## post-reaction complex of the ligand exchange RuOF4 + AlCl3 → RuOClF3 + AlCl2F in the gas phase, spin-zero state
ωB97X-D3(BJ) results
ruthenium–fluorine distance for the bond that the reaction cleaves: 2.17 Å
Mayer bond order of the reaction's scissile Ru–F bond: 0.35
aluminum–chlorine distance for the bond that the reaction cleaves: 3.60 Å
Mayer bond order of the reaction's scissile Al–Cl bond: 0.00
r_Ru–Cl (bond formed during the reaction): 2.22 Å
Mayer bond order for the ruthenium–chlorine bond established in the course of the reaction: 1.13

## the gas-phase abstraction RuOF4 + SiH3 → RuOF3 + SiH3F
ωB97X-D3(BJ) results
length of the first reactant's ruthenium–fluorine bond undergoing reaction: 1.83 Å
Mayer bond order of the reacting Ru-F bond in the first reactant: 0.83
Hirshfeld atomic charge on ruthenium in reactant 1: 1.00 e

## TS of the ligand exchange RuOF4(g) + Al(CH3)3(g) → RuO(CH3)F3(g) + Al(CH3)2F(g), reaction path with spin multiplicity 1
ωB97X-V results
bond-breaking Ru···F distance: 1.93 Å
bond order (Mayer) of the Ru–F bond undergoing cleavage: 0.58
bond-breaking Al···C distance: 2.02 Å
bond order (Mayer) of the Al–C bond undergoing cleavage: 0.89
interatomic distance R(Ru-C) of the incipient bond: 3.00 Å
Mayer bond order between the bond-forming Ru and C atoms: 0.19

## pre-reaction complex of the gas-phase insertion RuOF4 + SiH2 → RuO(SiH2F)F3, spin-zero state
ωB97X-D3(BJ) results
remark: spin-contaminated
ruthenium–fluorine distance for the bond that the reaction cleaves: 2.24 Å
Mayer bond order of the reaction's scissile Ru–F bond: 0.21
r_Ru–Si (bond formed during the reaction): 3.42 Å
Mayer bond order for the ruthenium–silicon bond established in the course of the reaction: 0.00
r_Si–F (bond formed during the reaction): 1.67 Å
Mayer bond order for the silicon–fluorine bond established in the course of the reaction: 0.84

## the gas-phase reaction RuCp2 + SiF(OSiH3)3 → RuCpF + Si(OSiH3)3(cyclo[CHCHCHCHCH]), second reactant: a molecular model of a fluoride; surface modeled: silica
ωB97X-D3(BJ) results
Ru–F internuclear separation for the new bond in the first-listed product: 1.90 Å
Mayer bond order between the newly bonded Ru and F atoms in the first product: 0.66
q_Ru (Hirshfeld, product 1): 0.39 e
Si-C bond length in the second product (bond formed by the reaction): 1.87 Å
Si-C Mayer BO (bond formed, product 2): 0.98
net charge on the second product's reaction-site silicon from Hirshfeld population analysis: 0.56 e

## gaseous RuF2(CO)2⁺, quartet, cation of: dicarbonyldifluororuthenium
ωB97X-D3(BJ) results
distance from the ruthenium centre to a ligand fluorine atom: 1.821 Å
distance from the ruthenium centre to a ligand carbon atom: 2.118 Å
∠C–Ru–C: 180 °
∠C–Ru–F: 90 °
∠F–Ru–F: 180 °

## the product complex of the gas-phase abstraction RuF5 + SiH3 → RuF4 + SiH3F, quintet
ωB97X-D3(BJ) results
ruthenium–fluorine distance for the bond that the reaction cleaves: 2.36 Å
Mayer bond order of the reaction's scissile Ru–F bond: 0.17
r_Si–F (bond formed during the reaction): 1.65 Å
Mayer bond order for the silicon–fluorine bond established in the course of the reaction: 0.84

## gaseous RuF(CO)3⁻, singlet, anion of: tricarbonylfluororuthenium
ωB97X-D3(BJ) results
Ru–F distance: 2.013 Å
shortest central atom–ligand distance d(Ru–C): 1.822 Å
maximum Ru–C distance (central atom to ligand): 1.896 Å
C-Ru-C bond angle (min.): 88 °
θ_max(C–Ru–C): 139 °
smallest C–Ru–F bond angle: 96 °